crystal, space group, case, method, "d_NN(Mn), bulk, q = -1 [angstrom]", "Löwdin charge of Mn in the bulk, charge state -1 [e]", Hirshfeld moment on the Mn atom in the bulk crystal (q = -1) [Bohr magnetons]
gallium monoarsenide, F4̄3m, "Mn_Ga at the Ga core of the 90° Shockley partial dislocation, Burgers vector 1/6⟨112⟩, line along ⟨110⟩, glide plane (111), core structure: glide set, with the double-period reconstruction, one defect per 16.0 Å of line", r2SCAN meta-GGA, 2.49, 1.06, 4.35